Formula  Case  Theory  Remark  Result
amorphous In-Ga-Zn-O (In:Ga:Zn = 1:1:2)  Zn atom (neighbours O at 1.89, 1.98, 2.04 and 2.07 Å; nearest metal Ga at 2.70 Å; 3.66 Å from the defect) at an O vacancy (charge +2; the missing O was bonded to 2 In and 1 Ga; nearest metals In at 2.3 Å, In at 2.3 Å, Ga at 3.2 Å, Ga at 3.3 Å and Ga at 3.3 Å)  r²SCAN  such values missed their lab check; a learned potential made the glass; includes a lasting rearrangement of the glass  quadrupole coupling C_Q of ⁶⁷Zn -24.8 MHz; field-gradient asymmetry η 0.67
amorphous InZnO_x (In/Zn = 1/5)  Zn atom (neighbours O at 1.97, 1.98 and 2.01 Å; H at 1.58 Å; nearest metal Zn at 2.72 Å; 1.58 Å from the defect) at interstitial H (charge -1; as H on metal; nearest metals Zn at 1.6 Å, Zn at 1.8 Å, Zn at 2.2 Å, Zn at 3.3 Å and Zn at 3.3 Å)  HSE06 on r2SCAN geometries  such values missed their lab check; a learned potential made the glass; usually not the lowest form at this charge; includes a lasting rearrangement of the glass  quadrupole coupling C_Q of ⁶⁷Zn -20.5 MHz; field-gradient asymmetry η 0.33
amorphous In-Ga-Zn-O (In:Ga:Zn = 5:1:6)  Zn atom (bonded to 3 O; to 4 O without the defect; 1.52 Å from the defect) at an O vacancy (charge 0; the missing O was bonded to 4 Zn; nearest metals Zn at 1.5 Å, Zn at 1.6 Å, Zn at 1.7 Å, Zn at 2.9 Å and Zn at 3.2 Å)  HSE06 on r2SCAN geometries  such values missed their lab check; a learned potential made the glass; the sign means little, as η is near 1  quadrupole coupling C_Q of ⁶⁷Zn -9.7 MHz
amorphous In-Ga-Zn oxide (In:Ga:Zn = 2:1:3)  Zn atom (bonded to 4 O; 3.38 Å from the defect) at interstitial H (charge -1; as a hydroxyl; nearest metals Ga at 2.3 Å, Zn at 2.6 Å, Ga at 2.6 Å, In at 2.8 Å and In at 2.8 Å)  LAK on r2SCAN geometries  such values missed their lab check; a learned potential made the glass; metals trap two of the electrons, and in HSE06 such forms are almost never as stable as charge +1; includes a lasting rearrangement of the glass  quadrupole coupling C_Q of ⁶⁷Zn 20.1 MHz
amorphous InZnO_x (In/Zn = 1/3)  Zn atom (bonded to 4 O at 1.91 to 1.99 Å), defect-free quenched configuration #6  LAK on r2SCAN geometries  such values missed their lab check; a learned potential made the glass  quadrupole coupling C_Q of ⁶⁷Zn 22.7 MHz
amorphous InZnO_x (In/Zn = 1/2)  Zn atom (bonded to 4 O; 3.92 Å from the defect) at an O vacancy (charge 0; the missing O was bonded to 2 In and 1 Zn; nearest metals Zn at 1.6 Å, In at 1.7 Å, In at 1.8 Å, In at 3.3 Å and Zn at 3.6 Å)  r²SCAN  such values missed their lab check; a learned potential made the glass  quadrupole coupling C_Q of ⁶⁷Zn 16.5 MHz; field-gradient asymmetry η 0.66
amorphous In-Ga-Zn-O (In:Ga:Zn = 1:3:6)  Zn atom (bonded to 4 O; to 5 O without the defect; 3.38 Å from the defect) at interstitial H (charge -1; as H on metal; nearest metals Zn at 1.7 Å, Zn at 1.7 Å, Ga at 2.9 Å, Zn at 3.1 Å and Ga at 3.4 Å)  LAK on r2SCAN geometries  such values missed their lab check; a learned potential made the glass; usually not the lowest form at this charge  quadrupole coupling C_Q of ⁶⁷Zn -14.1 MHz
InGaZnO4 (amorphous, low density, 4.75 g/cm³)  Zn atom (bonded to 4 O; 3.73 Å from the defect) at interstitial H (charge +1; as a hydroxyl; nearest metals Ga at 2.4 Å, Zn at 2.6 Å, In at 2.7 Å, Ga at 3.2 Å and Zn at 3.3 Å)  LAK on r2SCAN geometries  such values missed their lab check; a learned potential made the glass; includes a lasting rearrangement of the glass  quadrupole coupling C_Q of ⁶⁷Zn -14.1 MHz
amorphous In-Ga-Zn oxide (In:Ga:Zn = 1:1:4)  Zn atom (bonded to 5 O at 1.93 to 2.40 Å), defect-free, quenched sample 5  r2SCAN with semicore states  such values missed their lab check; a learned potential made the glass; the sign means little, as η is near 1  quadrupole coupling C_Q of ⁶⁷Zn 22.1 MHz
amorphous GaZnO_x (Ga/Zn = 1/5)  Zn atom (bonded to 4 O; 3.74 Å from the defect) at an O vacancy (charge +2; the missing O was bonded to 2 Ga and 1 Zn; nearest metals Zn at 2.3 Å, Ga at 2.9 Å, Ga at 2.9 Å, Zn at 3.0 Å and Zn at 3.2 Å)  r²SCAN  such values missed their lab check; a learned potential made the glass; includes a lasting rearrangement of the glass  quadrupole coupling C_Q of ⁶⁷Zn 30.0 MHz; field-gradient asymmetry η 0.41
amorphous InZnO_x (In/Zn = 5/1)  Zn atom (bonded to 5 O at 1.98 to 2.36 Å), defect-free quenched configuration #6  r2SCAN with semicore states  such values missed their lab check; a learned potential made the glass  quadrupole coupling C_Q of ⁶⁷Zn -25.0 MHz
amorphous In-Ga-Zn-O (In:Ga:Zn = 1:3:2)  Zn atom (bonded to 3 O and 1 H; to 4 O without the defect; 1.75 Å from the defect) at an O vacancy holding two H (charge 0; as two H on metals; the missing O was bonded to 1 Ga and 3 Zn; nearest metals Zn at 1.7 Å, Zn at 2.0 Å, Ga at 2.3 Å, Zn at 2.9 Å and Ga at 3.2 Å)  r²SCAN  such values missed their lab check; a learned potential made the glass  quadrupole coupling C_Q of ⁶⁷Zn -13.9 MHz; field-gradient asymmetry η 0.72